Computed values

Compound, Space group, System, Theory, Remark, Surface energy [J/m2]
Co2 Mn5, No. 166, (11-20) surface, r2SCAN, -, 2.0
N2 W1 Zr1, No. 123, (110) surface, r2SCAN, perhaps lowered by a distortion, 1.1
Bi1 Cu3 Mn4 O12, No. 204, (211) surface, r2SCAN, -, 1.4
Al1 La2 Ni4 Si3, No. 99, "(103) surface, spin polarization neglected", r2SCAN, -, 1.3